tetragonal MgTiZr₂C (magnesium titanium zirconium carbide) (P4/mmm); PBEsol; density of states within about 0.2 eV of the Fermi level: 0.631 states/eV per atom; shear modulus (Hill average): 88.19 GPa; Young's modulus (Hill average): 215.9 GPa; elastic constant C11: 290.6 GPa; elastic constant C12: 46.56 GPa; elastic constant C13: 62.35 GPa
BaPdZn2 (R-3m), +3.6% biaxial strain in the (0001) plane, other dimensions held; PBEsol; density of states within about 0.2 eV of the Fermi level: 0.574 states/eV per atom; mean Fermi velocity: 5.165 10⁵ m/s; energy relative to the unstrained cell: 28.96 meV/atom; mean in-plane stress, positive in tension: 5.136 GPa
trigonal TaHfMoS₆ (tantalum hafnium molybdenum sulfide) (P3m1), on the lattice of TaTiMoS6; HSE06+D3(BJ); density of states within about 0.2 eV of the Fermi level: 0.192 states/eV per atom
rhombohedral RuCo₂Ni₂ intermetallic (R3̄m); r²SCAN; density of states within about 0.2 eV of the Fermi level: 1.050 states/eV per atom; spin polarisation near the Fermi level: -35.78 %; largest spin moment on one atom: 1.952 μB
MgPtPdGe (Pmmm); PBEsol; density of states within about 0.2 eV of the Fermi level: 0.456 states/eV per atom; mean Fermi velocity: 6.186 10⁵ m/s; shear modulus (Hill average): 35.15 GPa; Young's modulus (Hill average): 97.70 GPa; Drude plasma energy (mean over directions): 6.572 eV; resistivity times mean free path, ρλ (mean over directions): 9.664 10⁻¹⁶ Ω m²
rhombohedral Mg₂AuCu₃ intermetallic (R3̄m); HSE06; density of states within about 0.2 eV of the Fermi level: 0.343 states/eV per atom
tetragonal Ta₂Au intermetallic (I4/mcm), on the lattice of Zr2Au; mTASK; density of states within about 0.2 eV of the Fermi level: 0.866 states/eV per atom
tetragonal Ba₅In intermetallic (P4/mmm); HSE12; density of states within about 0.2 eV of the Fermi level: 1.037 states/eV per atom; shear modulus (Hill average): 7.52 GPa; Young's modulus (Hill average): 18.20 GPa; elastic constant C11: 25.44 GPa; elastic constant C12: 1.01 GPa; elastic constant C13: 6.89 GPa
hexagonal HfTiNS (P6₃mc); HSE06; density of states within about 0.2 eV of the Fermi level: 0.340 states/eV per atom
tetragonal Co₂TiSi₂ (cobalt titanium silicide) (I4/mmm); PBEsol; density of states within about 0.2 eV of the Fermi level: 0.539 states/eV per atom; shear modulus (Hill average): 97.92 GPa; Young's modulus (Hill average): 251.8 GPa; elastic constant C11: 297.7 GPa; elastic constant C12: 143.0 GPa; elastic constant C13: 131.3 GPa
trigonal Mo₂Zn intermetallic (P3̄m1); HSE03; density of states within about 0.2 eV of the Fermi level: 0.274 states/eV per atom; mean Fermi velocity: 6.359 10⁵ m/s
orthorhombic Y₂ZrScP₂ (yttrium zirconium scandium phosphide) (Immm), +1.6% biaxial strain in the (001) plane, other dimensions held; r²SCAN+D3(BJ); density of states within about 0.2 eV of the Fermi level: 1.076 states/eV per atom; energy relative to the unstrained cell: 6.754 meV/atom; mean in-plane stress, positive in tension: 3.214 GPa
ZrNi4Sn (F-43m), on the lattice of ZrNi4Zn; r²SCAN; density of states within about 0.2 eV of the Fermi level: 0.813 states/eV per atom; Drude plasma energy (mean over directions): 2.465 eV; resistivity times mean free path, ρλ (mean over directions): 15.88 10⁻¹⁶ Ω m²
cubic Au₃In intermetallic (Pm3̄m), on the lattice of Pd3In; r²SCAN; density of states within about 0.2 eV of the Fermi level: 0.266 states/eV per atom; mean Fermi velocity: 13.26 10⁵ m/s
Ta4WMoAg2 (Amm2), on the lattice of Ta4WMoRu2; r²SCAN; density of states within about 0.2 eV of the Fermi level: 0.718 states/eV per atom
tetragonal NbW₂Pd₃ intermetallic (P4/mmm); rev-vdW-DF2; density of states within about 0.2 eV of the Fermi level: 0.667 states/eV per atom